Simulation summary

Calculations on the (1 1 0) facet of B2 GaRh with PET-MAD, on a structure that it relaxed and DFT didn't yield an E_ads(O) (MLIP relaxation and energy) of 0.64 eV, a MLIP adsorption energy of CO (MLIP-relaxed structure) of -1.66 eV and a ΔE_O* − ΔE_CO* (ML potential, structure optimized with the same potential) of 2.30 eV.